Cs<sub>2</sub>MgInSb<sub>2</sub> (Ibam) by r²SCAN+rVV10 => V<sub>zz</sub> at the Sb nucleus 16.0 ×10²¹ V/m², η of the EFG at Sb 0.88, absolute value of eQV_zz/h at the antimony nucleus 211 MHz, highest zero-field quadrupole resonance frequency of the Sb nuclei 56.8 MHz
LiLaBi (P6<sub>3</sub>/mmc) by r²SCAN+rVV10 => V<sub>zz</sub> at the Li nucleus 0.12 ×10²¹ V/m², η of the EFG at Li 0.00, absolute value of eQV_zz/h at the lithium nucleus 0.115 MHz, highest zero-field quadrupole resonance frequency of the Li nuclei 0.057 MHz, V<sub>zz</sub> at the La nucleus -4.95 ×10²¹ V/m², η of the EFG at La 0.00
ordered LaIn<sub>0.8</sub>Al<sub>0.2</sub> (P4/mmm) by r2SCAN => V<sub>zz</sub> at the Al nucleus -0.01 ×10²¹ V/m²
TiNbPd<sub>14</sub> (P4/mmm) by r2SCAN => V<sub>zz</sub> at the Ti nucleus -1.43 ×10²¹ V/m², η of the EFG at Ti 0.00, absolute value of eQV_zz/h at the titanium nucleus 8.57 MHz, highest zero-field quadrupole resonance frequency of the Ti nuclei 1.84 MHz, V<sub>zz</sub> at the Nb nucleus -1.90 ×10²¹ V/m², η of the EFG at Nb 0.00